compound  symmetry  case  functional  remark  substitution energy [eV]
hafnium oxide (Hf₆O)  C2/m  substitutional P impurity at the O site (P_{O}), 1/4 substitution  r2SCAN meta-GGA  -  4.33
Nb5S4  I4/m  P substituting for S, 1 in 12  r2SCAN meta-GGA  -  0.16
tantalum tungsten tin sulfide (TaW₂SnS₈)  -  substitutional Se impurity at the S site (Se_{S}) (next to 3 W) in a sheet, 1/32 substitution  GAM  -  0.32
L12 MnPt3  Pm-3m  Mg substituting for Pt, 1 in 24  r2SCAN meta-GGA  doubtful: it includes the strain energy of another functional's geometry  -1.01
zirconium zinc nitride (Zr₃Zn₃N)  Fd3̄m  substitutional Sb impurity at the Zn site (Sb_{Zn}) (12-fold site), 1/12 substitution  vdW-DF  doubtful: it includes the strain energy of another functional's geometry  0.49
iron aluminum silicide (Fe₃Al₂Si₃)  P1̄  substitutional W impurity at the Fe site (W_{Fe}) (8-fold site), 1/12 substitution  vdW-DF-cx  doubtful: it includes the strain energy of another functional's geometry  1.50
Ti-Ta-Nb-Rh compound TiTaNbRh  F4̄3m  substitutional Zr impurity at the Ta site (Zr_{Ta}), 1/8 substitution  GGA-PBEsol  -  0.12
Zr3VIn2C2  P3m1  P substituting for C (next to 3 V and 3 Zr), 1 in 8  AM05  doubtful: it includes the strain energy of another functional's geometry  -0.35
Hg₂Cd₂SeTe₃  Pmm2  substitutional Cu impurity at the Hg site (Cu_{Hg}), 1/8 substitution  r²SCAN+D4  -  0.51
Si2CN4  Pc  Se substituting for Si, 1 in 8  HSE06 hybrid DFT  doubtful: the cell isn't fully relaxed  7.00
Ba3RuFe2O9  P-3m1  Os substituting for Fe, 1 in 4  GGA-PBEsol  doubtful  0.06
Y3InO  Pm-3m  Sn substituting for In, 1 in 8  N12  -  -0.33